Calculated properties

## rhombohedral MgThGe3O9 (No. 148)
DD-r2SCANH with spin-orbit coupling results
DD-r2SCANH minimum direct gap minus fundamental gap: 0.23 eV

## orthorhombic CdSnSe2 (No. 36)
DD-r2SCANH with spin-orbit coupling results
DD-r2SCANH minimum direct gap minus fundamental gap: 0.02 eV

## tetragonal zinc dihydride (ZnH2) (No. 122)
DD-r2SCANH with spin-orbit coupling results
DD-r2SCANH minimum direct gap minus fundamental gap: 1.20 eV

## monoclinic aluminum orthoniobate
DD-r2SCANH with spin-orbit coupling results
DD-r2SCANH minimum direct gap minus fundamental gap: 0.24 eV

## Na2CuP (Cmcm)
DD-r2SCANH with spin-orbit coupling results
DD-r2SCANH minimum direct gap minus fundamental gap: 0.19 eV

## orthorhombic Cs3RbPtTe (No. 31)
DD-r2SCANH with spin-orbit coupling results
DD-r2SCANH minimum direct gap minus fundamental gap: 0.03 eV

## monoclinic Ag3Al5S9 (No. 4)
DD-r2SCANH with spin-orbit coupling results
DD-r2SCANH minimum direct gap minus fundamental gap: 0.00 eV

## tetragonal CuAl2PN4 (No. 82)
DD-r2SCANH with spin-orbit coupling results
DD-r2SCANH minimum direct gap minus fundamental gap: 0.54 eV